First-principles data

Calculations on Bi_Y in cubic Y2O3 (charge -3, spin 1/2, on the Y site with 6 O at a mean 2.28 Å, about C1 symmetry, nucleus: O with 3 Y at 2.14 to 2.26 Å, 3.26 Å from the atom with the most spin) with HSE06 (remark: this charge is never the stable one) yield a spin-up minus spin-down p occupation in the atom's PAW sphere of 0.009 electrons.